Simulation summary

Within r2SCAN+rVV10//rev-vdW-DF2, the reaction HiPr-amd* → iPr-amd* + H* on Si-terminated CoSi2(111) (HiPr-amd: N,N'-diisopropylacetamidine, iPr-amd: N,N'-diisopropylacetamidinate) (remark: the same calculation in rev-vdW-DF2 missed its lab check; the barrier may be too low, as DFT didn't follow the whole path) is found to have an E$_{TS}$ − E$_{IS}$, with the adsorbed reactant as initial state of 0.91 eV and an E$_a$,app (from the gas-phase reactant) of -0.85 eV. Within transition-state theory on rev-vdW-DF2//r2SCAN+rVV10, the reaction O-H* + HfCpCl3 → O-HfCl3* + CpH (HfCpCl3 = trichloro(cyclopentadienyl)hafnium) at a full inhibitor layer of (dimethylamino)trimethylsilane (bound by SiMe3(NMe2) + H* → SiC3H9* + C2H7N; 2.8 per nm²) on amorphous SiO2 with 4.1 OH per nm² (1.45 nm² cell, gas at 10 Pa) (remark: not checked against measurements; a higher saddle may lie on the way; one patch of a glass that a learned potential made; the slab has a lower form; with estimated vibrations) is found to have a lg(r$_{net}$ / s⁻¹) per site, competing pathways excluded, T = 150 °C of -31.6, a lg(r$_{net}$ / s⁻¹) per site, competing pathways excluded, T = 250 °C of -26.1 and a lg(r$_{net}$ / s⁻¹) per site, competing pathways excluded, T = 350 °C of -22.3. Within HSE06, F on O's site in InGaZnO4 (space group P2/m) (with its cations ordered, in its lowest form at each charge) (remark: not checked against measurements) is found to have a lowest eigenvalue of the elastic dipole tensor in charge state +1, with the Fermi level at the VBM (positive for lattice expansion) of 1.5 eV, a middle principal elastic dipole moment at charge +1, Fermi level at VBM (sign convention: positive expands the crystal) of 2.8 eV and a highest elastic dipole principal value for the defect with charge +1, Fermi level at the top of the valence band (expansion positive) of 6.9 eV. the gas-phase reaction Al(CH3CH(CH3)O)(C2H5)2 → Al(C2H5)2(CH3) + CH3CHO was studied in ωB97M-V//PBE0-D3(BJ) (remark: not checked against measurements), where its molar enthalpy of reaction at 298 K equals 176.8 kJ/mol. Within harmonic transition-state theory on RPBE//rev-vdW-DF2, the reaction MoOCl4* → MoOCl3* + Cl* on Mo(321) (remark: it probably has a faster way to split; further bonds break past the saddle) is found to have a log10(k$_f$/s⁻¹) at 200 °C of 12.2, a log10(k$_f$/s⁻¹) at 300 °C of 12.3, a log10(k$_f$/s⁻¹) at 400 °C of 12.4, a log10 of the reverse rate constant in s⁻¹ at 300 °C, per site at unit coverages of -3.3 and a log10 of the reactive sticking probability at 300 °C of 0.0. Within LAK on r2SCAN geometries, an In atom (bonded to 6 O; 3.99 Å from the defect) at an O vacancy (charge +2; the missing O was bonded to 3 In and 1 Zn; nearest metals In at 2.4 Å, In at 2.5 Å, Zn at 2.7 Å, In at 2.9 Å and Zn at 3.1 Å) in amorphous 5:1:6 indium-gallium-zinc oxide (remark: such values missed their lab check, which had only other elements; a learned potential made the glass; the sign means little, as η is near 1) is found to have a quadrupole coupling constant C_Q of ¹¹⁵In of -159 MHz. An F atom (bonded to C, and to Hf of the surface; one of 2 alike) of intact adsorbed octafluorocyclobutane on hydroxylated monoclinic HfO$_2$ (-111) facet with 2.3 terminal OH and 2.3 μ-OH groups per nm² (adsorbed at an areal density of 0.76/nm²) was studied in HSE06 ΔSCF on r2SCAN+rVV10 geometries (remark: its lab check passed, but had no case like this), where its fluorine 1s ionisation energy referred to the adsorbate-free surface's vacuum level after calibration against a single measured line equals 694.11 eV. Within HSE06 on r2SCAN geometries, an O atom (neighbours Zn at 1.87 Å (which has 3 O), Ga at 1.88 Å (5 O), Zn at 2.09 Å (4 O), In at 2.36 Å (6 O); 2.41 Å from the defect) at an O vacancy (charge +2; the missing O was bonded to 1 Ga and 3 Zn; nearest metals Zn at 2.2 Å, Zn at 2.4 Å, Ga at 2.7 Å, Zn at 2.9 Å and In at 3.5 Å) in amorphous In-Ga-Zn oxide (In:Ga:Zn = 1:2:1) (remark: such values missed their lab check; a learned potential made the glass; the sign means little, as η is near 1) is found to have a ¹⁷O quadrupolar coupling constant C_Q of -3.34 MHz and an EFG asymmetry parameter η of 0.80.